| compound | space group | system | theory | remark | energy gain upon self-trapping [eV] |
|---|---|---|---|---|---|
| CsLiHgTe2 | I-4m2 | self-localized hole | r²SCAN+rVV10 | no self-trapped carrier was found | 0.00 |